At the r²SCAN+rVV10 level, trigonal Be1 Br1 Sc1 (P-3m1) shows a crystal density of 3.72 g cm⁻³, an E_coh of 4.15 eV atom⁻¹ and a total density of states (TDOS) at EF of 0.568 per eV per atom.
According to r²SCAN, tetragonal Pt1 Zn2 (P4/mmm) has a crystal density of 10.43 g cm⁻³, an energy relative to competing phases of 16 meV per atom, an E_coh of 3.37 eV atom⁻¹ and a total density of states (TDOS) at EF of 0.24 per eV per atom.
According to r²SCAN, rhombohedral Ac1 C2 Cs1 O6 (R-3m) has a crystal density of 4.39 g cm⁻³ and an E_coh of 5.92 eV atom⁻¹.
At the r²SCAN level, tetragonal Bi1 Na1 Pb3 (I4mm) shows a crystal density of 9.31 g cm⁻³, an energy relative to competing phases of 88 meV per atom, an E_coh of 2.44 eV atom⁻¹ and a total density of states (TDOS) at EF of 0.48 per eV per atom.
According to r²SCAN, cubic Cu1 Pd2 Zn1 (Fm-3m) has a crystal density of 10.51 g cm⁻³, an energy relative to competing phases of -17 meV per atom, an E_coh of 3.81 eV atom⁻¹ and a total density of states (TDOS) at EF of 0.16 per eV per atom.
At the r²SCAN level, orthorhombic Ba1 O3 Zn2 (Cmc2_1) shows a crystal density of 5.87 g cm⁻³, an energy relative to competing phases of 8 meV per atom and an E_coh of 4.30 eV atom⁻¹.
According to r²SCAN, triclinic As8 O11 (P1) has a crystal density of 4.01 g cm⁻³ and an E_coh of 4.03 eV atom⁻¹.
At the r²SCAN level, Ti6PtCd (Pm-3) shows a crystal density of 7.43 g cm⁻³, an E_coh of 4.68 eV atom⁻¹ and a total density of states (TDOS) at EF of 1.01 per eV per atom.
At the r²SCAN level, tetragonal Li1 Sn3 (I4/mmm) shows a crystal density of 6.13 g cm⁻³, an energy relative to competing phases of 123 meV per atom, an E_coh of 2.88 eV atom⁻¹ and a total density of states (TDOS) at EF of 0.37 per eV per atom.
According to r²SCAN, trigonal N3 Sc2 Ti1 (P-3m1) has a crystal density of 4.68 g cm⁻³, an energy relative to competing phases of 1 meV per atom, an E_coh of 6.62 eV atom⁻¹ and a total density of states (TDOS) at EF of 0.22 per eV per atom.
According to rev-vdW-DF2, rhombohedral Cl6 Ga1 I3 (R-3) has a crystal density of 3.66 g cm⁻³ and an energy relative to competing phases of 55 meV per atom.
At the r²SCAN+rVV10 level, Th2OsSi3 (Imm2) shows a crystal density of 9.95 g cm⁻³, an energy relative to competing phases of 59 meV per atom, an E_coh of 6.70 eV atom⁻¹ and a total density of states (TDOS) at EF of 0.47 per eV per atom.